1. substitutional Ba on the Pb site at the (101)-oriented head-to-tail 90° domain wall of tetragonal PbTiO3, defect coordinates (0, 0, 0) referred to the nonpolar parent cell, charge q = 0, wall coverage of one defect per 89 Å²: r²SCAN on r²SCAN+rVV10 geometries (remark: not checked against measurements) binding energy of the defect to the domain wall, positive for attraction 0.081 eV, absolute energy difference between the two domains 0.000 eV
2. vacancy of O at the head-to-tail 90° domain wall on (011) in polar orthorhombic (Pca21) Hf0.5Zr0.5O2, a twin that exchanges b and c, by the operation (a,c,b), cations ordered in planes that alternate along a, charge 0, defect at (0.25, 0.75, 0.75) of the non-polar parent's cell, 3-fold O site, one defect per 75 Å² of wall: r²SCAN on r²SCAN+rVV10 geometries (remark: not checked against measurements; the wall slides freely from some places) binding energy of the defect to the domain wall, positive for attraction 0.249 eV
3. substitutional Sc on the Ga site at the 180° domain wall lying in the (11-20) plane of wurtzite GaN, armchair inversion domain boundary, charge state 0, one defect per 114 Å² of wall area: PBEsol on r²SCAN+rVV10 geometries (remark: not checked against measurements) binding energy of the defect to the domain wall, positive for attraction 0.124 eV, absolute energy difference between the two domains 0.000 eV
4. Si dopant on the Hf site at the 180° (010) domain wall in orthorhombic Pca2_1 HfO2, with the tetragonal pattern reversed and the polar layers in register, which is locally Pbca, at -2% biaxial strain across the polar axis, charge 0, defect at (0, 0, 0) of the non-polar parent's cell, one defect per 52 Å² of wall: PBEsol on r²SCAN+rVV10 geometries (remark: not checked against measurements) binding energy of the defect to the domain wall, positive for attraction 0.015 eV, absolute energy difference between the two domains 0.000 eV
5. La dopant on the Hf site at the 180° (010) domain wall in orthorhombic Pca2_1 Hf0.5Zr0.5O2, tetragonal pattern kept, polar layers in register, cation planes ordered alternately along c, -1% biaxial strain transverse to the polar axis, charge -1, defect at (0, 0, 0) (non-polar parent cell), 1 defect per 53 Å² of wall: r²SCAN+rVV10 (remark: not checked against measurements; the wall slides freely from some places; the wall is held partway through a step, so it depends on the defects' spacing; uncorrected for its images' field, which can attract the wall) binding energy of the defect to the domain wall, positive for attraction 0.326 eV
6. a vacancy of O at the 180° domain wall on (010) in polar orthorhombic (Pca21) ZrO2, with the tetragonal pattern kept and the polar layers in register, charge 0, defect at (0.25, 0.25, 0.25) of the non-polar parent's cell, 4-fold O site, one defect per 54 Å² of wall: LDA on r²SCAN+rVV10 geometries (remark: not checked against measurements) binding energy of the defect to the domain wall, positive for attraction -0.020 eV, absolute energy difference between the two domains 0.001 eV
7. Cr in place of Ga at the 180° domain wall on (21-30) in wurtzite GaN, an IDB* with a kink every 2½ cells, whose step moves those kinks, charge 0, one defect per 87 Å² of wall: r²SCAN on r²SCAN+rVV10 geometries (remark: not checked against measurements) binding energy of the defect to the domain wall, positive for attraction 0.281 eV, absolute energy difference between the two domains 0.002 eV